{"formula": "polar orthorhombic (Pca21) HfO₂ with Ca on 6.25% of the cation sites and compensating vacancies on 3.12% of the O sites", "case": "epitaxially strained to the (111) plane of the polar phase at +2% biaxial strain, in its own lowest-energy orientation, single Hf₃₀Ca₂O₆₂ SQS", "xc": "GGA-PBEsol", "remark": "not checked against measurements", "ΔE relative to the polar Pca2_1 film [meV per formula unit]": 0.0}
{"formula": "β-Si₃N₄(0001) surface with 6.0 NH₂/nm² and 6.0 NH/nm²", "case": "reaction N-H* + ZnMe2 → N-ZnMe* + CH4 (first ligand exchange), lateral cell size 1.50 nm²", "xc": "rev-vdW-DF2//r²SCAN+rVV10", "remark": "r2SCAN+rVV10 missed its lab check on barriers", "energy barrier relative to the adsorbed reactants [eV]": 1.31, "barrier height measured from the separated reactants [eV]": 0.89, "reverse energy barrier from the product state before desorption [eV]": 1.76, "overall kinetic barrier (largest E_later − E_earlier over all pairs of states, counting desorption) [eV]": 1.31}
{"formula": "O dangling bond (backed by one Al and one H) with added H near the interface of amorphous Al2O3 on monolayer WSe2", "case": "a-Al₂O₃ side of interface 2, d = 1.9 Å", "xc": "r²SCAN+rVV10", "remark": "one site in one model; includes a wider rearrangement of the stack; a lower structure may be missing; not checked against measurements", "atomic H binding energy (positive if bound), E_F at the VBM of single-layer WSe₂ [eV]": 3.59, "E_b relative to an isolated H atom (positive if bound), E_F at midgap of monolayer WSe₂ [eV]": 2.88, "binding energy of H relative to the free atom (positive = bound), Fermi energy at the conduction band edge of monolayer WSe₂ [eV]": 2.18}
{"formula": "MgO", "case": "Tc_Mg defect, charge 0, spin 1/2, about D4h symmetry, nucleus: O with 5 Mg at 2.03 to 2.09 Å and 1 Tc at 2.21 Å, 2.21 Å from the atom with the most spin, mean of 2 alike", "xc": "r²SCAN on HSE06 geometries", "¹⁷O quadrupole coupling constant [MHz]": -2.38, "atomic spin population (Voronoi partitioning) [electrons]": -0.005}
{"formula": "SiO₂ on the Si₃N₄ substrate", "case": "Si atom (bonded to 3 O at 1.59 to 1.83 Å and 1 N at 1.67 Å; 2.5 Å from the defect's centre; 1.2 Å into the amorphous SiO2 from the interface) at an O vacancy (charge +2; 0.2 Å into the amorphous SiO2 from the interface) in a stack", "xc": "r²SCAN ΔSCF on HSE06 geometries", "remark": "atoms' shifts narrowly missed their lab check; one small model of the interface; the defect has rebonded away from its first site; a final state kept from drawing electrons into an empty level; the frozen core made Si's shifts 12% too large in test molecules", "Si 2p core-level shift relative to the same atom in the defect-free structure [eV]": 1.96}
{"formula": "ZnEt2 adsorbed on fluorinated α-Al2O3(1-102), with 8.2 terminal F and 8.2 bridging F per nm²", "case": "molecular adsorbate, areal density 0.82 nm⁻²", "xc": "rev-vdW-DF2//r²SCAN+rVV10", "remark": "not checked against measurements; the surface is metastable, as it has a lower form; at best metastable, as a reacted form is lower in r2SCAN+rVV10", "E_slab+ads − E_slab − E_ads,free [eV]": -0.37}
{"formula": "Ti", "sg": "P6₃/mmc", "case": "Feᵢ defect", "xc": "optB86b-vdW on r²SCAN geometries", "remark": "not checked against measurements", "E_sol(Fe) vs. bulk Fe [eV]": 0.98}
{"formula": "GaN", "sg": "P6₃mc", "case": "interstitial Cu at the threading screw (c-type) dislocation, [0001] Burgers vector, [0001] line, energetically preferred core among those found, defect–defect distance along the line 10.4 Å", "xc": "r2SCAN meta-GGA", "remark": "this method missed its lab check in Si", "binding energy to the dislocation in charge state +1 (positive = attractive) [eV]": 3.39}
{"formula": "aqueous cleavage of the Si-O bond of SiF-O at a corner of the prism Si6O9, on the edge between its two triangles, whose other corners bear H (a cluster model of SiO2) by F⁻", "case": "1 M etchant, 3 more waters treated explicitly, associative channel", "xc": "r²SCAN-D4/SMD//B3LYP-D4", "remark": "this method missed its lab check", "ΔG of the product complex vs. separated reactants (25 °C) [kJ/mol]": -11.8}
{"formula": "Rh", "sg": "Fm-3m", "case": "freestanding 1.67-nm-diameter nanowire oriented along the [110] direction, 43 atoms per period", "xc": "PBEsol on rescaled r²SCAN geometries", "remark": "functionals differ widely on its moments", "maximum magnetic moment per atomic site [μ_B]": 0.00}
{"formula": "amorphous In-Ga-Zn-O (In:Ga:Zn = 1:4:1)", "case": "O atom (neighbours Ga at 1.85 Å (which has 5 O), Ga at 1.87 Å (5 O), Ga at 1.99 Å (5 O)), defect-free, melt-quenched sample 5, broadened by 1 eV, energy scale aligned to the experimental peak of ZnO", "xc": "r²SCAN with a full core hole", "remark": "such values missed their lab check; a learned potential made the glass", "oxygen K-edge photoabsorption onset (defined by σ reaching 0.25 Mb) [eV]": 532.73, "O K-edge absorption centroid position in the 528–548 eV window [eV]": 538.81, "energy position of peak 1 of 3 in the O K-edge X-ray absorption near-edge structure [eV]": 534.7, "energy of the 2nd of 3 peaks in the O K-edge XANES [eV]": 538.1, "O K-edge absorption peak energy (3rd of 3 peaks) [eV]": 540.2}
{"formula": "c-BAs", "case": "Arᵢ defect, at the chemical-potential limit giving the lowest formation energy, Δμ(Ar) = 0 eV (elemental reference)", "xc": "r²SCAN with HSE06 band edges", "remark": "a lower state may be missing; not checked against measurements", "formation energy in the +2 charge state with the Fermi level at the valence band maximum [eV]": 10.72, "formation energy in the +1 charge state with the Fermi level at the valence band maximum [eV]": 10.58}